First-principles data

Within PBEsol at r²SCAN's lattice, Si_i in β-silicon carbide (3C polytype, charge +4, Td symmetry, atom: the defect's Si, with 4 C and 6 Si as neighbours) is found to have a single-atom (Einstein) wavenumber (stiffest axis, with all other atoms held) of 552 cm-1.

Te on O's site in α-Al2O3 in R-3c (net spin 1 μB at charge +5 and 0 μB at charge +4, in a metastable form at charge +4) was studied in HSE06 (remark: it has rearranged away from the named sites; an unsure charge correction; such energies were too low in their lab check), where its vertical emission energy if radiative (electron capture at charge +5) equals 4.91 eV, its vertical photoionization energy (electron release from charge +4) equals 7.51 eV, its vertical emission energy if radiative (hole capture at charge +4) equals 0.61 eV and its vertical photoionization energy (hole release from charge +5) equals 3.20 eV.

A Ga atom (bonded to 4 O; 2.71 Å from the defect) at an O vacancy holding one H (charge +1; as H on metal; the missing O was bonded to 3 Ga; nearest metals Ga at 1.6 Å, Ga at 2.2 Å, Ga at 2.7 Å, Zn at 3.2 Å and Ga at 3.5 Å) in amorphous Ga-Zn-O with Ga:Zn = 2:1 was studied in r2SCAN (remark: such values missed their lab check; a learned potential made the glass), where its quadrupole coupling C_Q of ⁷¹Ga equals 41.3 MHz and its field-gradient asymmetry η equals 0.38.

the aqueous oxidation of the Si-H bond of Si-H on the dimer of a nine-atom cage cut from Si(100) and capped with H (a cluster model of silicon) by H2O2 with HF (3 further explicit waters, etchant at 1 mol/L, its parts already together, one-step oxidation) was studied in ωB97M-V/C-PCM//B3LYP-D4 (remark: this method missed its lab check), where its Gibbs energy barrier at 25 °C (largest rise from the reactants or any minimum reached first) equals 145.4 kJ/mol and its log10 of the Eyring rate per bond in s⁻¹ (25 °C, 1 mol/L of preassociated etchant) equals -12.7.